Calculated properties

DFT (r2SCAN) run on InTi2N [P63/mmc], Mg atom occupying an In lattice site (Mg_In), sublattice concentration 1/8 finished: substitution energy = 0.33 eV
DFT (r2SCAN) run on Ag5Pd4(001) [I4/mmm], 6.0 Å thick film (remark: doubtful) finished: average DOS within approximately ±0.2 eV of the Fermi level = 0.500 states/eV per atom